Simulation summary

MnPt$_4$Al$_3$ in R-3m by r²SCAN + SOC => magnetic anisotropy constant -0.52 MJ/m³, magnetic anisotropy energy -0.38 meV per magnetic atom
NaU$_2$O$_2$Br$_6$ in Immm by r²SCAN+rVV10 shifted to the HSE06 gap => direct absorption at 589 nm 0.40 per μm, efficiency of an ideal solar cell 0.5 μm thick by direct absorption 11.4 %
Ac$_4$IrBr$_5$ in Immm by r²SCAN+rVV10 => field gradient Vzz (Ir) -44.3 ×10²¹ V/m², field gradient's asymmetry (Ir) 0.51, quadrupole coupling size (Ir) 874 MHz, highest NQR line (Ir) 455 MHz
Li$_2$AuNpO$_6$ in C2/m by r2SCAN => quadrupole coupling size (Au) 157 MHz, highest NQR line (Au) 82.4 MHz
orthorhombic ZWP, zirconium-on-tungsten antisite defect (ZrW), in the growth that favours it most by r²SCAN with HSE06 band edges => formation energy with Fermi level in mid gap 3.25 eV
tetragonal zircon BiVO4 in I41/amd, interstitial V, in the growth that favours it most by r²SCAN with HSE06 band edges (remark: further charges may be stable) => formation energy with Fermi level at valence band top (charge +1) -0.12 eV
CoNi$_2$Zn in P4/mmm by r2SCAN => universal anisotropy index 1.1
GaAs(100) on a CuBr(100) substrate, fit 2 by r²SCAN+rVV10 with dielectric-dependent hybrid r²SCAN band edges (remark: not checked against measurements) => valence offset (film less substrate) 0.26 eV; vs experimental value: the interface of GaAs with CuBr: valence band offset 0.85 eV (GaAs's edge is the higher, photoemission)
GaAsO$_4$(01-12)/trigonal GeO$_2$(10-11) stack by r²SCAN+rVV10 => work of separation 1.61 J/m², interface dipole 0.03 eV
BaSbO2Cl in Cmcm, Fe on Sb's site by r²SCAN with HSE06 band edges => transition level above valence band (+1/0) 0.44 eV
TlSrMnBr$_5$ in C2/c by r²SCAN + SOC => orbital moments (spins along [1 0 0.11], Mn) 0.014 μB, orbital moments (spins along b, Mn) 0.013 μB
LiTeI$_4$ in Cccm by r²SCAN+rVV10 => daylight through a 10 nm film 56 %
Ni0.125Mg0.875TiO3 in R-3, random alloy by r²SCAN+U => mean sizes of spin moments in atomic spheres (Ni) 1.69 μB
Y$_2$V$_2$Fe$_{15}$ in R-3m by r²SCAN + SOC => magnetic anisotropy constant 0.31 MJ/m³, magnetic anisotropy energy 0.030 meV per magnetic atom, magnetic anisotropy field 0.54 T, magnetic hardness parameter 0.43, bound on the energy product 384 kJ/m³
argentojarosite (AgFe$_3$(SO$_4$)$_2$(OH)$_6$), at 300 K by r²SCAN+U => median free path (heat carriers) 2.4 nm, median speed (heat carriers) 1.9 km/s, median lifetime (heat carriers) 1.4 ps
CrPd$_3$Au$_2$ in Cmmm by r²SCAN + SOC => orbital moments (spins along [1 −0.17 0], Cr) 0.022 μB, orbital moments (spins along [1 0.65 0], Cr) 0.011 μB
Sr7Hf(BO3)6 in R-3, Sr on Hf's site, in the growth that favours it most by r²SCAN with HSE06 band edges (remark: further charges may be stable) => formation energy with Fermi level at valence band top (charge -1) 3.86 eV, formation energy with Fermi level at valence band top (charge -2) 5.94 eV
Ba$_5$BiSbO$_2$ in P4/mmm, mobile holes (h⁺) by r²SCAN + SOC (remark: The undoped crystal's own electrons and holes change the coefficient by 10 μV/K or more up to 10¹⁸ per cm³ at 600 K and up to 10¹⁹ at 900 K, and the second set's often at heavier doping and lower temperature too. Those values, of which some even have their sign reversed, hang on the gap, and on giving electrons and holes the same relaxation time. r2SCAN usually makes a gap too narrow. HSE06 gives these bands a gap of 0.52 eV) => highest power factor over relaxation time (with a coefficient of at least 100 microvolt per K, 600 K) 11 ×10¹⁰ W/(m K² s)
M-holmium tantalate, tantalum-site tungsten (WTa) by r²SCAN with HSE06 band edges (remark: further charges may be stable) => emission width at 300 K (hole capture at charge 0) 0.69 eV
Ni3MnS4 in P-43m by HSE06 => calculated band gap 0.91 eV
yttrium scandate (YScO$_3$) in Pnma, scandium self-interstitial ($\mathrm{Sc_{i}}$), in the growth that favours it most by r²SCAN with HSE06 band edges => formation energy with Fermi level in mid gap 1.17 eV
CaFeSi in Cmme by r²SCAN+rVV10 => field gradient's asymmetry (Si) 0.63
Hf$_2$Ni$_2$Ir$_4$B in I4/mmm by r2SCAN => field gradient Vzz (Ir) 14.3 ×10²¹ V/m², field gradient's asymmetry (Ir) 0.58, quadrupole coupling size (Ir) 282 MHz, highest NQR line (Ir) 149 MHz
dysprosium oxyfluoride (DyOF) in R-3m, oxygen-site chlorine (ClO), in the growth that favours it most by r²SCAN with HSE06 band edges => formation energy with Fermi level in mid gap 0.68 eV
ScSnSe$_3$ in Cmc2$_1$, mobile holes (h⁺) by HSE06 + SOC => highest power factor over relaxation time (300 K) 0.058 ×10¹⁰ W/(m K² s), highest power factor over relaxation time (600 K) 0.18 ×10¹⁰ W/(m K² s), highest power factor over relaxation time (900 K) 0.23 ×10¹⁰ W/(m K² s)
LiAgCoF$_6$ in C2/c by r²SCAN+U => energy of formation -2.11 eV/atom
CaMg$_9$Au$_2$ in I4$_1$/amd, 197Au Mössbauer parameters by r2SCAN => quadrupole splitting (Au) 1.10 mm/s, field gradient Vzz (Au) 10.1 ×10²¹ V/m², field gradient's asymmetry (Au) 0.42
Ba$_2$HgPuS$_5$ in Cc by r²SCAN+rVV10 => magnetisation 0.20 T
K$_2$Os(OH)$_6$ in P-1 by r2SCAN => electron density of states mass 11 m_e, effective density of conduction states at 300 K 9.6e+20 per cm³, distance to the next conduction band of its spin 0.21 eV, hole mass 5.9 m_e, hole density of states mass 5.8 m_e, effective density of valence states at 300 K 3.5e+20 per cm³
Sr$_{10}$MgRu$_4$O$_{20}$ in I4/m by r²SCAN + SOC => orbital moments (spins along c, Ru) 0.016 μB, orbital moments (spins along a, Ru) 0.022 μB
NiAuI$_4$ in C2/m by r²SCAN+U+rVV10 => net moment 0.00 μB/atom
1L Bi$_2$Se$_3$ in contact with Sn(100) by r²SCAN+rVV10 with HSE06 band edges (remark: this method failed a lab check: a barrier's change between two contacts, against spectra) => electron barrier -0.883 eV